With GGA-PBEsol, we obtain for In4SbAsP2 (P-42m) (remark: doubtful: it includes the strain energy of another functional's geometry) a mixing energy relative to In4AsP3 and In4Sb3As in the P-43m structure of 26.90 meV per atom.
With LDA, we obtain for In4AsN2Sb (Pmm2) an average DOS within approximately ±0.4 eV of the Fermi level of 0.243 states/eV per atom.